Calculated properties

Li₂SrSnTe₄ (lithium strontium tin telluride) [I-42m, tetragonal] was studied in MACE-MPA-0 (machine-learned potential), where its bulk modulus equals 25 GPa. Within Stillinger-Weber (force field), CdZn4Te5 [R3m] is found to have a bulk modulus of 50 GPa. ordered Hf₀.₅Ti₀.₅B₂ [P6/mmm, hexagonal] was studied in r2SCAN meta-GGA, where its bulk modulus equals 260 GPa. Within DFT (PBEsol), SrCoAl6 [P4/mmm] is found to have a bulk modulus of 78 GPa. Hf₃MoN (hafnium molybdenum nitride) [Pm-3m, cubic] was studied in SevenNet-0 (machine-learned potential), where its bulk modulus equals 182 GPa. BaWS₄ (barium tungsten sulfide) [I4₁/a, tetragonal] was studied in PBE0+SOC, where its bulk modulus equals 30 GPa. ordered In₀.₈Al₀.₂P₀.₂As₀.₈ [Imm2, orthorhombic] was studied in DFT (PBEsol), where its bulk modulus equals 61 GPa. Cr₅NiPt₂N₂ (chromium nickel platinum nitride) [I4/mmm, tetragonal] was studied in DFT (PBEsol) (remark: doubtful), where its bulk modulus equals 241 GPa. Within DFT (PBEsol), intermetallic TiRh₂Ga [I4/mmm, tetragonal] is found to have a bulk modulus of 221 GPa. Within DFT (PBEsol), Sn₂Ge₃Se₆ [C2, monoclinic] is found to have a bulk modulus of 43 GPa. In experiments on CsI (cesium chloride, Pm-3m) at ambient pressure, the bulk modulus is 12.9 GPa (single crystal, from stiffness constants). B2 CsI (at 1 GPa) was studied in DFT-LDA, where its bulk modulus equals 22 GPa. Within DFT (PBEsol), CaVNiAs2 [I-4m2] is found to have a bulk modulus of 74 GPa. Be₄SO₃ [Cm, monoclinic] was studied in PET-OMAD-S (machine-learned potential), where its bulk modulus equals 162 GPa. Within GFN1-xTB (tight binding), ordered AlP₀.₂₅As₀.₇₅ [I-42m, tetragonal] is found to have a bulk modulus of 68 GPa. Within SevenNet-l3i5 (machine-learned potential), RbCsTeF₆ [P3, trigonal] is found to have a bulk modulus of 19 GPa. Within PET-OMat-S (machine-learned potential), Sc₂CdSeTe₃ [P1, triclinic] is found to have a bulk modulus of 17 GPa. TaWMoN₃ (tantalum tungsten molybdenum nitride) [R3, rhombohedral] was studied in DFT (PBEsol), where its bulk modulus equals 380 GPa. Within DFT (PBEsol), ordered Sr₀.₅Ca₀.₅La₂CSn [I4/mmm, tetragonal] is found to have a bulk modulus of 59 GPa. AgMgSbO4 [I-4] was studied in MACE-MPA-0 (machine-learned potential), where its bulk modulus equals 43 GPa. Within PET-OMat-S (machine-learned potential), ordered NaMgSb₀.₅P₀.₅ [P4mm, tetragonal] (1 + 1 superlattice) is found to have a bulk modulus of 31 GPa. Within rVV10, Pt2TeSSe2 [C2/m] is found to have a bulk modulus of 47 GPa. Pb5GeTe6 [C2/m] was studied in GFN1-xTB (tight binding), where its bulk modulus equals 94 GPa. Ag₂AsPN₄ [I-4, tetragonal] was studied in DFT (PBEsol), where its bulk modulus equals 171 GPa. Within PET-OMat-S (machine-learned potential), Ge5S2Se2Te [R3m] is found to have a bulk modulus of 34 GPa. ordered Mg₀.₇₅Zn₀.₂₅Se [P-43m, cubic] was studied in DFT (PBEsol), where its bulk modulus equals 52 GPa. Mg4Sn3GeP8 [P1] was studied in DFT (PBEsol), where its bulk modulus equals 62 GPa. Within DFT (PBEsol), SnGe4Si [P3m1] is found to have a bulk modulus of 64 GPa. intermetallic Mo₃Ni [Pm-3n, cubic] was studied in r2SCAN meta-GGA, where its bulk modulus equals 265 GPa. Within DFT (PBEsol), Ta₂NbC₃ (tantalum niobium carbide) [Immm, orthorhombic] is found to have a bulk modulus of 337 GPa. Within PET-OMat-S (machine-learned potential), LaRuCoB₂ (lanthanum ruthenium cobalt boride) [I-4m2, tetragonal] is found to have a bulk modulus of 117 GPa. Within DFT (PBEsol), intermetallic HfZrZnAg [P4mm, tetragonal] is found to have a bulk modulus of 119 GPa. intermetallic Ca₂AuGa₃ [Cm, monoclinic] was studied in DFT (PBEsol), where its bulk modulus equals 64 GPa.